DFT results

Crystal & Symmetry & Case & Theory & Remark & Result \\
\hline
MgZn7Se8 & F-43m & Sn on Mg's site, an ordered alloy, with the pure elements as reservoirs & r2SCAN with HSE06 band edges & not checked against measurements & defect formation enthalpy with the Fermi energy at midgap 3.12 eV; defect charge state q (E_F at midgap) 2 e \\
rhombohedral AlF3 & - & Ca-on-Al substitution, each chemical potential set to the energy per atom of the pure element & HSE06 hybrid DFT & not checked against measurements & defect formation enthalpy with the Fermi energy at midgap 2.02 eV; defect charge state q (E_F at midgap) -1 e; formation energy at the VBM for charge state +1 5.26 eV; formation energy at the VBM for charge state 0 6.05 eV; formation energy at the VBM for charge state -1 7.30 eV \\
wurtzite CdSe & - & Pb-on-Cd substitution, each chemical potential set to the energy per atom of the pure element & HSE06 hybrid DFT & not checked against measurements & defect formation enthalpy with the Fermi energy at midgap 1.16 eV; defect charge state q (E_F at midgap) 0.00 e; formation energy at the VBM for charge state +2 0.23 eV; formation energy at the VBM for charge state +1 0.49 eV; formation energy at the VBM for charge state 0 1.16 eV \\
zinc blende AlP & - & Pb-on-Al substitution, each chemical potential set to the energy per atom of the pure element & HSE06 hybrid DFT & not checked against measurements & defect formation enthalpy with the Fermi energy at midgap 2.23 eV; defect charge state q (E_F at midgap) 1 e; formation energy at the VBM for charge state +1 1.09 eV; formation energy at the VBM for charge state 0 3.05 eV \\
Cd1 Mg3 Te4 & P-43m, #215 & Cr interstitial defect, ordered compound, μ_i set to the pure elements & rev-vdW-DF2 with HSE06 band edges & a lower state may be missing; not checked against measurements & defect formation enthalpy with the Fermi energy at midgap 1.85 eV; defect charge state q (E_F at midgap) 1 e \\
Al8 As7 Sb1 & F-43m, #216 & N interstitial defect, ordered compound, μ_i set to the pure elements & HSE06 hybrid DFT & a lower state may be missing; not checked against measurements & defect formation enthalpy with the Fermi energy at midgap 1.50 eV; defect charge state q (E_F at midgap) 0.00 e; formation energy at the VBM for charge state +1 1.27 eV; formation energy at the VBM for charge state 0 1.50 eV; formation energy at the VBM for charge state -1 2.67 eV; formation energy at the VBM for charge state -3 5.08 eV \\
Al1 Ga1 Sb2 & P-4m2, #115 & Ge-on-Al substitution, ordered compound, μ_i set to the pure elements & r2SCAN+rVV10 with HSE06 band edges & not checked against measurements & defect formation enthalpy with the Fermi energy at midgap 0.96 eV; defect charge state q (E_F at midgap) 1 e \\
Mg1 Se2 Zn1 & P-4m2, #115 & Pd-on-Zn substitution, ordered compound, μ_i set to the pure elements & rev-vdW-DF2 with HSE06 band edges & not checked against measurements & defect formation enthalpy with the Fermi energy at midgap 2.55 eV; defect charge state q (E_F at midgap) 0.00 e \\
Al4 As1 Sb3 & P-43m, #215 & La-on-Al substitution, ordered compound, μ_i set to the pure elements & HSE06 hybrid DFT & a hybrid suits this metal reservoir poorly; not checked against measurements & defect formation enthalpy with the Fermi energy at midgap 0.00 eV; defect charge state q (E_F at midgap) 0.00 e; formation energy at the VBM for charge state 0 0.00 eV \\
Al2 As1 Sb1 & P-4m2, #115 & W-on-Al substitution, atomically ordered alloy, growth limit most favourable to defect formation, tungsten and aluminum chemical potentials of 0 and -0.48 eV, respectively, measured from the elements & r2SCAN+rVV10 with HSE06 band edges & not checked against measurements & defect formation enthalpy with the Fermi energy at midgap 3.33 eV \\
stibnite Sb2S3 & Pnma & Sn on Sb's site, on the 4c site with 5 S neighbours at a mean 2.70 Å, with the pure elements as reservoirs & HSE06 hybrid DFT & not checked against measurements & defect formation enthalpy with the Fermi energy at midgap -0.14 eV; defect charge state q (E_F at midgap) -1 e; formation energy at the VBM for charge state +1 -0.51 eV; formation energy at the VBM for charge state -1 0.78 eV \\
Al1 In1 P2 & P-4m2, #115 & Na interstitial defect, each chemical potential set to the energy per atom of the pure element & rev-vdW-DF2 with HSE06 band edges & a lower state may be missing; not checked against measurements & defect formation enthalpy with the Fermi energy at midgap 0.76 eV; defect charge state q (E_F at midgap) 1 e \\
Bi1 Sb1 Te3 & P2/m, #10 & Ti-on-Bi substitution, ordered compound, μ_i set to the pure elements & r2SCAN+rVV10 with HSE06 band edges & an unsure finite-size correction; not checked against measurements & defect formation enthalpy with the Fermi energy at midgap -1.16 eV; defect charge state q (E_F at midgap) 1 e \\
orthorhombic Sb2Se3 & Pnma & interstitial H, with the pure elements as reservoirs & r2SCAN+rVV10 with HSE06 band edges & a lower state may be missing; not checked against measurements & defect formation enthalpy with the Fermi energy at midgap 0.34 eV; defect charge state q (E_F at midgap) 1 e \\
alpha-As2Se3 & - & Ba-on-As substitution, 4e site, 3 × Se at avg. 2.42 Å, all Δμ = 0 vs. the pure elements & rev-vdW-DF2 with HSE06 band edges & not checked against measurements & defect formation enthalpy with the Fermi energy at midgap -2.98 eV; defect charge state q (E_F at midgap) -1 e \\
Al7BN8 & Cm & interstitial Fe, an ordered alloy, with the pure elements as reservoirs & HSE06 hybrid DFT & a lower state may be missing; a hybrid suits this metal reservoir poorly; not checked against measurements & defect formation enthalpy with the Fermi energy at midgap 2.68 eV; defect charge state q (E_F at midgap) 1 e; formation energy at the VBM for charge state +3 -2.48 eV; formation energy at the VBM for charge state +2 -1.57 eV; formation energy at the VBM for charge state +1 0.16 eV; formation energy at the VBM for charge state 0 3.15 eV \\
inverse spinel Zn2SnO4 & P4122, #91 & Al-on-Sn substitution, each chemical potential set to the energy per atom of the pure element & rev-vdW-DF2 with HSE06 band edges & not checked against measurements & defect formation enthalpy with the Fermi energy at midgap -2.16 eV; defect charge state q (E_F at midgap) -1 e \\
Ge4 S1 Se3 & P-1, #2 & O-on-Se substitution, ordered alloy, Wyckoff site 2i with 3 Ge neighbors at an average distance of 2.56 Å, chemical potentials of the pure elements & r2SCAN+rVV10 with HSE06 band edges & not checked against measurements & defect formation enthalpy with the Fermi energy at midgap -1.30 eV; defect charge state q (E_F at midgap) 0.00 e \\
Al7 N8 Sc1 & Cm, #8 & Mn-on-Al substitution, ordered alloy, Wyckoff position 2a, coordinated by 4 N at an average distance of 1.91 Å, chemical potentials referenced to the elemental phases & HSE06 hybrid DFT & a hybrid suits this metal reservoir poorly; not checked against measurements & defect formation enthalpy with the Fermi energy at midgap 2.19 eV; defect charge state q (E_F at midgap) -1 e; formation energy at the VBM for charge state +2 0.56 eV; formation energy at the VBM for charge state +1 1.28 eV; formation energy at the VBM for charge state 0 2.77 eV; formation energy at the VBM for charge state -1 4.87 eV \\
ceria (CeO2) & Fm-3m, #225 & B interstitial defect, each chemical potential set to the energy per atom of the pure element & HSE06 hybrid DFT & a lower state may be missing; not checked against measurements & defect formation enthalpy with the Fermi energy at midgap -3.02 eV; defect charge state q (E_F at midgap) 3 e; formation energy at the VBM for charge state +3 -8.46 eV; formation energy at the VBM for charge state +2 -5.81 eV; formation energy at the VBM for charge state +1 -2.83 eV \\
galena (PbS) & - & Re-on-Pb substitution, each chemical potential set to the energy per atom of the pure element & r2SCAN+rVV10 with HSE06 band edges & not checked against measurements & defect formation enthalpy with the Fermi energy at midgap 2.40 eV; defect charge state q (E_F at midgap) 2 e \\
GaAl3P4 & P-43m & K on Al's site, an ordered alloy, with the pure elements as reservoirs & r2SCAN with HSE06 band edges + a polaron self-interaction correction & not converged with the cell's size; not checked against measurements & defect formation enthalpy with the Fermi energy at midgap 4.69 eV; defect charge state q (E_F at midgap) -1 e \\
ferroelectric LiTaO3 & - & Er-on-Ta substitution, each chemical potential set to the energy per atom of the pure element & HSE06 hybrid DFT & a hybrid suits this metal reservoir poorly; the guest's 4f shell is frozen; not checked against measurements & defect formation enthalpy with the Fermi energy at midgap 1.78 eV; defect charge state q (E_F at midgap) -2 e; formation energy at the VBM for charge state +4 0.77 eV; formation energy at the VBM for charge state +3 1.00 eV; formation energy at the VBM for charge state +2 1.91 eV; formation energy at the VBM for charge state -2 7.21 eV \\
zinc-blende CdTe & F-43m & Zn on Cd's site, with the pure elements as reservoirs & HSE06 hybrid DFT & not checked against measurements & defect formation enthalpy with the Fermi energy at midgap -0.06 eV; defect charge state q (E_F at midgap) 0.00 e; formation energy at the VBM for charge state 0 -0.06 eV \\
Mg1 O2 Zn1 & Pmc21, #26 & Bi-on-Zn substitution, ordered compound, μ_i set to the pure elements & HSE06 hybrid DFT & not checked against measurements & defect formation enthalpy with the Fermi energy at midgap 2.10 eV; defect charge state q (E_F at midgap) 1 e; formation energy at the VBM for charge state +3 -0.94 eV; formation energy at the VBM for charge state +2 -0.59 eV; formation energy at the VBM for charge state +1 0.16 eV \\
Aurivillius-phase SrBi2Ta2O9 & Cmc21, #36 & P-on-O substitution, substitution at the 8b Wyckoff site, 1-fold coordinated by tantalum, mean distance 1.89 Å, chemical potentials set to those of the pure elements & HSE06 hybrid DFT & an unsure finite-size correction; not checked against measurements & defect formation enthalpy with the Fermi energy at midgap -4.75 eV; defect charge state q (E_F at midgap) 7 e; formation energy at the VBM for charge state +7 -17.90 eV \\
Hf1 O4 Zr1 & P21, #4 & Ca-on-Zr substitution, ordered compound, μ_i set to the pure elements & HSE06 hybrid DFT & a hybrid suits this metal reservoir poorly; not checked against measurements & defect formation enthalpy with the Fermi energy at midgap 3.23 eV; defect charge state q (E_F at midgap) -2 e; formation energy at the VBM for charge state 0 6.76 eV; formation energy at the VBM for charge state -2 8.97 eV \\
Mg1 Se4 Zn3 & P-43m, #215 & La-on-Zn substitution, ordered compound, μ_i set to the pure elements & HSE06 hybrid DFT & a hybrid suits this metal reservoir poorly; not checked against measurements & defect formation enthalpy with the Fermi energy at midgap -1.79 eV; defect charge state q (E_F at midgap) 1 e; formation energy at the VBM for charge state +1 -3.11 eV \\
O3 Pb1 Zr1 & Pbam, #55 & Au-on-Pb substitution, Wyckoff 4h site, 8 O neighbours at 2.73 Å on average, chemical potentials of the pure elements & r2SCAN with HSE06 band edges & not checked against measurements & defect formation enthalpy with the Fermi energy at midgap 3.03 eV; defect charge state q (E_F at midgap) -1 e \\
rhombohedral perovskite LaAlO3 & - & Pt-on-La substitution, each chemical potential set to the energy per atom of the pure element & r2SCAN with HSE06 band edges & not checked against measurements & defect formation enthalpy with the Fermi energy at midgap 11.16 eV; defect charge state q (E_F at midgap) -1 e \\
C1 N4 Si2 & Aea2, #41 & Ba-on-Si substitution, each chemical potential set to the energy per atom of the pure element & rev-vdW-DF2 with HSE06 band edges & not converged with the cell's size; not checked against measurements & defect formation enthalpy with the Fermi energy at midgap 1.89 eV; defect charge state q (E_F at midgap) -2 e \\
clausthalite (PbSe) & - & As interstitial defect, each chemical potential set to the energy per atom of the pure element & r2SCAN+rVV10 with HSE06 band edges & a lower state may be missing; not checked against measurements & defect formation enthalpy with the Fermi energy at midgap 2.61 eV; defect charge state q (E_F at midgap) 1 e \\